DFT results

HISS + transition-state theory with a kT/h prefactor gives oxygen vacancy (V_O) in the vicinity of the HfO$_{2}$/GaAs(110) interface (0.0 Å into the GaAs from interface 1, the upper (110) face of GaAs against HfO2, total charge +1, reaction: H in the O vacancy → the vacancy + H on a nearby anion) (remark: one path at one site in one model; not checked against measurements) a decadic logarithm of the forward rate constant in 1/s, corrected for zero-point energy, at 125 °C of -8.7, a decadic logarithm of the forward rate constant in 1/s, corrected for zero-point energy, at 400 °C of 0.3, a log10 of the reverse-reaction rate per second with zero-point vibrational energy correction, 125 °C of 5.4 and a log10 of the reverse-reaction rate per second with zero-point vibrational energy correction, 400 °C of 8.7.

LC-ωPBE + transition-state theory with a kT/h prefactor predicts that a Ga dangling bond back-bonded to three N atoms near the interface of SiO$_{2}$ on the polar faces of Al$_{0.25}$Ga$_{0.75}$N (0.6 Å into the Al0.25Ga0.75N from interface 1, the metal face, (0001), of Al0.25Ga0.75N against SiO2, total charge 0, reaction: among the atoms of Ga• + H2O, a step that breaks Ga-O and O-H and forms Al-O, Ga-H, Ga-O and Ga-O) (remark: one path at one site in one model; a more direct path may be much lower; an end point may not be fully relaxed; may include a change elsewhere in the stack; more than one step, with one saddle converged; the reactants have a lower arrangement; no saddle lies above both ends; not checked against measurements) has a decadic logarithm of the forward rate constant in 1/s, corrected for zero-point energy, at 125 °C of -8.9 and a decadic logarithm of the forward rate constant in 1/s, corrected for zero-point energy, at 400 °C of 0.3.